DFT results

We ran r2SCAN meta-GGA on monoclinic Na3AlS3 in P21/c and found that its conduction-band effective mass is 0.33 m₀.
We ran r²SCAN+rVV10 on triclinic GdPSe2S2 in P-1 and found that its conduction-band effective mass is 1.20 m₀.
We ran r2SCAN meta-GGA on trigonal CaAg5SbO6 in P-31c and found that its conduction-band effective mass is 0.43 m₀.
When triclinic C11H14N4O7 in P-1 is calculated with r²SCAN+rVV10, the conduction-band effective mass is 17.00 m₀.
We ran r²SCAN+rVV10 on monoclinic RbAgS3 in C2/c and found that its conduction-band effective mass is 0.48 m₀.
We ran r2SCAN meta-GGA on monoclinic K2Na2NpO4 in C2/m and found that its conduction-band effective mass is 0.84 m₀.
When Tl3Br2Cl in Immm is calculated with r²SCAN+rVV10, the conduction-band effective mass is 0.34 m₀.
When orthorhombic Cs2LiScBi2 in Ibam is calculated with r²SCAN+rVV10, the conduction-band effective mass is 2.50 m₀.
When tetragonal MgB2O(OH)6 in P42/n is calculated with r2SCAN meta-GGA, the conduction-band effective mass is 0.55 m₀.
When monoclinic Sr3PdIrO6 in C2/c is calculated with r2SCAN meta-GGA, the conduction-band effective mass is 22.00 m₀.
We ran r²SCAN+rVV10 on orthorhombic RbAgThSe3 in Cmcm and found that its conduction-band effective mass is 1.10 m₀.
When NpCm2O6 in P-3m1 is calculated with r2SCAN meta-GGA, the conduction-band effective mass is 11.00 m₀.
We ran r²SCAN+rVV10 on trigonal ordered Cs0.5Rb0.5SnSb in P3m1 and found that its conduction-band effective mass is 0.13 m₀.
When monoclinic YAgSn2Se4 in P2/m is calculated with r²SCAN+rVV10, the conduction-band effective mass is 0.44 m₀.
We ran r2SCAN meta-GGA on triclinic Ba4Pd3O9 in P1 and found that its conduction-band effective mass is 6.90 m₀.
When monoclinic Li3SmHo2S6 in C2/m is calculated with r2SCAN meta-GGA, the conduction-band effective mass is 0.47 m₀.